Simulation summary

monoclinic (P21/c) Hf₀.₅Zr₀.₅O₂ with Y on 3.12% and Sc on 3.12% of cation sites and compensating vacancies on 1.56% of O sites, fully relaxed, single Hf₁₅Zr₁₅YScO₆₃ SQS
functional: DFT (LDA)
remark: not checked against measurements
shortest edge of the pseudocubic cell: 5.082 Å
middle edge of the pseudocubic cell: 5.165 Å
longest edge of the pseudocubic cell: 5.229 Å

TiO₂ (rutile phase, 8-f.u. supercell, 6 Ti replaced with Hf), single stress-free SQS cell, Cm
functional: DFT-PBEsol
remark: not checked against measurements
lowest zone-center optical phonon (24-atom cell, no LO-TO splitting): 57 cm-1
highest zone-center optical phonon (24-atom cell, no LO-TO splitting): 805 cm-1

the gas-phase dissociative electron attachment e⁻ + SbMe3 → SbMe2 + CH3⁻
functional: CCSD(T)//ωB97X-D3(BJ)
remark: not checked against measurements
thermochemical threshold energy at 0 K: 2.44 eV

gaseous Mo(PF3)⁺, cation of: (trifluorophosphine)molybdenum
functional: ωB97M-V//ωB97X-D3(BJ)
ground-state spin multiplicity: 6

α-aluminum oxide, germanium–hydrogen complex (Ge_Al–Hᵢ), charge +1, spin 1/2, about C1 symmetry, nucleus: O with 3 Al at 1.85 to 1.99 Å and 1 Ge at 1.93 Å, 1.93 Å from the atom with the most spin
functional: DD-PBE0 on HSE06 geometries
remark: this charge is never the stable one; the sign means little, as η is near 1
quadrupole coupling eQVzz/h of ¹⁷O: -2.70 MHz

gas-phase reaction TaCl4I → TaCl3I + Cl
functional: a collision-limit estimate on ωB97M-V//PBE0-D3(BJ)
remark: not checked against measurements
log10 of an upper bound on the high-pressure rate constant in s⁻¹ (200 °C): -19.4
log10 of an upper bound on the high-pressure rate constant in s⁻¹ (300 °C): -13.0
log10 of an upper bound on the high-pressure rate constant in s⁻¹ (400 °C): -8.5

zinc oxide, nitrogen–vacancy complex (N_O–V_Zn), charge -2, spin 1/2, about Cs symmetry, nucleus: Zn with 1 N at 1.90 Å and 3 O at 1.98 to 2.03 Å, 1.9 Å from the atom with the most spin, mean of 2 alike
functional: DFT-HSE06
quadrupole coupling eQVzz/h of ⁶⁷Zn: -23.4 MHz
field-gradient asymmetry η: 0.66
net spin on the atom (in its Voronoi cell): 0.013 electrons
net s spin on the atom (in its PAW sphere): -0.007 electrons
net p spin on the atom (in its PAW sphere): -0.003 electrons
net d spin on the atom (in its PAW sphere): 0.018 electrons

(1̄11)-oriented monoclinic HfO₂ after surface hydroxylation (2.3 × 10¹⁴ terminal and 2.3 × 10¹⁴ bridging OH groups/cm²), surface O atom (bonded to 3 Hf, and to C of the adsorbate; 1.5 Å below the adsorbate-free surface's top heavy atom) beside intact adsorbed CO2, surface concentration Γ = 0.76 nm⁻²
functional: PBEsol ΔSCF on r2SCAN+rVV10 geometries
remark: its lab check passed, but had no case like this; at best metastable, as a reacted form is lower
core-level O 1s binding energy (from the vacuum level of the adsorbate-free surface, calibrated to one measured line): 537.28 eV
core-level O 1s binding-energy shift (relative to the substrate's own line): 1.94 eV

Si(100)-(2×1):F with F–Si–Si–F dimers, surface Si atom (bonded to F and 2 Si, and to C of the adsorbate; 1.4 Å below the adsorbate-free surface's top heavy atom) beside reacted acetic acid (inserted into a surface Si-Si bond), surface concentration Γ = 0.85 nm⁻²
functional: HSE06 ΔSCF on r2SCAN+rVV10 geometries
remark: other products may be lower
core-level Si 2p3/2 binding energy (from the vacuum level of the adsorbate-free surface, calibrated to one measured line): 107.04 eV
core-level Si 2p3/2 binding-energy shift (relative to the substrate's own line): 1.32 eV

gaseous MoClBr, name: bromochloromolybdenum
functional: binary-encounter-Bethe (BEB) theory on Hartree-Fock orbitals with an ωB97M-V threshold
remark: not checked against measurements; Hartree-Fock's electronic state may differ from DFT's
electron-impact ionization rate coefficient (Maxwellian electrons, kT = 2 eV): 3.8e-16 m³/s
electron-impact ionization rate coefficient (Maxwellian electrons, kT = 3 eV): 3e-15 m³/s
electron-impact ionization rate coefficient (Maxwellian electrons, kT = 5 eV): 1.9e-14 m³/s
electron-impact ionization rate coefficient (Maxwellian electrons, kT = 10 eV): 9.3e-14 m³/s

single Ru atom on free-standing 1H-MoS₂ monolayer with a double O_S substitution at one S column
functional: HSE06+rVV10 on r2SCAN+rVV10 geometries
remark: not checked against measurements; assumes that the spin changes freely
barrier to pass through the sheet from where it lands: 2.40 eV

α-cristobalite SiO₂(101) surface with 4.9 single silanols/nm², etch step (*O)3Si(OCH3) + HF(g) → (*O)3SiF + CH3OH(g) (HF replacing OCH3), cell area 1.63 nm²
functional: HSE06-D3(BJ)//r2SCAN+rVV10
remark: r2SCAN+rVV10 missed its lab check on barriers
activation barrier (from the adsorbed state): 1.25 eV
transition-state energy (relative to the separated reactants): 0.54 eV
reverse barrier (from the adsorbed products): 1.40 eV

pristine ruthenium (0001) substrate, C atom (bonded to 2 H, and to 3 Ru of the surface) of intact adsorbed CH2, surface concentration Γ = 0.99 nm⁻²
functional: PBEsol ΔSCF on r2SCAN+rVV10 geometries
core-level C 1s binding energy (from the Fermi level, calibrated to one measured line): 283.71 eV

Al(CH₃CH(CH₂)CH₃)2* + CuI* → Al(CH₃CH(CH₂)CH₃)2I* + Cu* on the Al-terminated θ-CuAl₂(001) surface
functional: harmonic transition-state theory on optB88-vdW//rev-vdW-DF2
remark: the same calculation in rev-vdW-DF2 missed its lab check on barriers; the surface itself rearranges; the barrier may be too low, as DFT didn't follow the whole path
log10 of the backward rate constant in s⁻¹ (300 °C, per site at unit coverages): 4.2

NH adsorbed on Al/Ni-terminated NiAl(110) precovered with 10.7 O per nm², 0.94 nm² cell
functional: rev-vdW-DF2
remark: the surface itself rearranges; the layer rearranges into a higher form than its reference, and a lower one may exist
shortest bond from adsorbate N to surface Al: 1.80 Å
shortest bond from adsorbate N to surface Ni: 1.98 Å
N-H bond length within the adsorbate: 1.03 Å

free-standing brookite TiO₂ nanosheet with (001) faces and 6 cation layers, NH₃ adsorbed on both surfaces at 1 per 50 Å² each, indexed to lattice parameters 9.2, 5.4 and 5.1 Å
functional: r2SCAN+rVV10
remark: not checked against measurements
surface energy (mean of both faces, relative to the crystal and free NH3 at 0 K): 1.0 J/m2

Sn_Ru substitution at the Σ3 (112)[11̄0] STGB in CsCl-type RuAl, GB solute coverage = 4.59 atoms nm⁻²
functional: DFT-r2SCAN
remark: the solute changed the boundary's structure
shortest Sn-Al distance: 2.58 Å
shortest Sn-Ru distance: 2.63 Å
Bader charge of the Sn solute: -0.32 e
expansion normal to the boundary, relative to the clean one: 0.24 Å

orthorhombic Zr₂Ga₃ [#43], r2SCAN-relaxed structure, c < a < b
functional: HSE06 + Boltzmann transport with a constant mean free path
remark: the same calculation in r2SCAN missed its lab check
ordinary weak-field Hall coefficient at 295 K (negative if electron-like) (field along a): 3.47 ×10⁻¹⁰ m³/C
ordinary weak-field Hall coefficient at 295 K (negative if electron-like) (field along b): 1.48 ×10⁻¹⁰ m³/C
ordinary weak-field Hall coefficient at 295 K (negative if electron-like) (field along c): 9.07 ×10⁻¹⁰ m³/C
ordinary weak-field Hall coefficient at 295 K (negative if electron-like) (averaged over directions): 4.67 ×10⁻¹⁰ m³/C

glassy InGaZnO₄, Zn atom (bonded to 4 O at 1.92 to 2.11 Å), defect-free quenched configuration #1
functional: HSE06 on r2SCAN geometries
remark: such values missed their lab check; a learned potential made the glass
quadrupole coupling C_Q of ⁶⁷Zn: 17.2 MHz

GeH4 adsorbed on β-Si3N4(0001) with 6.0 NH2 and 6.0 NH per nm², coverage 0.67 per nm², intact
functional: rev-vdW-DF2//r2SCAN+rVV10
remark: not checked against measurements
adsorption energy (negative if bound): -0.18 eV

amorphous indium-zinc oxide (2:1 In:Zn), O atom (bonded to 3 In and 2 Zn; 3.05 Å from the defect) at an O vacancy (charge 0; the missing O was bonded to 3 In; nearest metals In at 1.6 Å, In at 2.0 Å, In at 2.3 Å, In at 3.6 Å and In at 3.6 Å)
functional: DFT-r2SCAN
remark: such values missed their lab check; a learned potential made the glass; it may ionize in a larger cell
quadrupole coupling C_Q of ¹⁷O: -3.10 MHz
field-gradient asymmetry η: 0.56

free-standing 2H-MoSe₂ monolayer with Mo replacing one Se atom and a neighbouring Se atom missing from the same plane
functional: dielectric-dependent range-separated hybrid r2SCAN
most stable charge with Fermi level in mid gap: 0.00 e
highest stable charge: 1 e
lowest stable charge: -1 e

single C atom adsorbed on clean GaN(101̄0)
functional: transition-state theory on HSE06//r2SCAN+rVV10 with r2SCAN+rVV10's prefactor
remark: the same calculation in r2SCAN+rVV10 missed its lab check on barriers; the adatom is metastable, as it's lower once it enters or rearranges the surface
rate per path of hopping in the second easiest direction (25 °C): 2.2e-39 s⁻¹
rate per path of hopping in the second easiest direction (100 °C): 4.7e-29 s⁻¹
rate per path of hopping in the second easiest direction (250 °C): 3e-17 s⁻¹
rate per path of hopping in the second easiest direction (400 °C): 1.1e-10 s⁻¹

amorphous gallium-zinc oxide (1:2 Ga:Zn), O atom (bonded to 1 Ga and 2 Zn; 2.93 Å from the defect) at interstitial H (charge -1; as H on metal; nearest metals Zn at 1.6 Å, Zn at 1.8 Å, Zn at 2.8 Å, Zn at 3.2 Å and Ga at 3.3 Å)
functional: LAK on r2SCAN geometries
remark: such values missed their lab check; a learned potential made the glass; usually not the lowest form at this charge; includes a lasting rearrangement of the glass
quadrupole coupling C_Q of ¹⁷O: 4.40 MHz

hexagonal cadmium selenide [#186], four-layer ABC-stacked (cubic) inclusion on (0001), for the pair of bounding faces
functional: PBEsol on r2SCAN geometries
remark: not checked against measurements
fault energy: -6.1 mJ/m²

gas-phase reaction TiBr(NMe2)3 → TiBr(NMe2)2 + NMe2
functional: a collision-limit estimate on PBE0-D3(BJ)
remark: not checked against measurements
log10 of an upper bound on the high-pressure rate constant in s⁻¹ (200 °C): -14.1
log10 of an upper bound on the high-pressure rate constant in s⁻¹ (300 °C): -8.1
log10 of an upper bound on the high-pressure rate constant in s⁻¹ (400 °C): -3.8

dissociative electron capture by gaseous TiH₂Cl₂ to give TiHCl₂⁻ and atomic hydrogen
functional: CCSD(T)//ωB97X-D3(BJ)
remark: not checked against measurements; some of this molecule's thresholds have a large triples correction
thermochemical threshold energy at 0 K: 0.61 eV

Ti_Co substitution at the Σ11 (113)[11̄0] STGB in CaF2-type CoSi₂, GB solute coverage = 1.07 atoms nm⁻²
functional: DFT-r2SCAN
shortest Ti-Si distance: 2.47 Å
shortest Ti-Co distance: 2.72 Å
expansion normal to the boundary, relative to the clean one: 0.02 Å

(0001)-oriented SiC (4H polytype) with one hydrogen atom bonded to each uppermost silicon atom, band of the Si-H stretch of SiH bonded to three C (4 modes per cell) at the reacting site after the step Si-H* + MoO2Cl2 → Si-MoO2Cl* + HCl, 1.0 nm² surface cell
functional: DFT-PBEsol
remark: not checked against measurements; the product may have lower forms; rough, from few k-points
infrared intensity (per cell, summed over both in-plane directions): 6.5 km/mol

gas-phase reaction Al(Me-amd)(C2H5)2 → AlH(Me-amd)(C2H5) + C2H4, Me-amd: N,N'-dimethylacetamidinate
functional: PBE0-D3(BJ)
magnitude of the transition state's imaginary frequency: 651 cm-1
C-H distance in the transition state (breaking bond): 1.626 Å
Al-C distance in the transition state (breaking bond): 2.236 Å
Al-H distance in the transition state (forming bond): 1.684 Å

AlN(0001) slab in which three of every four top aluminum atoms carry NH₂ and the fourth carries NH₃, bis(ethylbenzene)molybdenum adsorbed, 1.00 nm² supercell, gas pressure 10 Pa
functional: transition-state theory on rev-vdW-DF2//r2SCAN+rVV10
remark: not checked against measurements; a structure isn't fully relaxed; the polar slab has an unscreened field
log10 of the equilibrium fractional coverage by the intact molecule, ignoring reactions (250 °C): -7.1

reaction CH₄* → CH₃* + H* on Mo(110) precovered with 5.3 CH₃ per nm², supercell area of 1.12 nm²
functional: rev-vdW-DF2
remark: not checked against measurements
reaction energy (each species adsorbed separately): 0.03 eV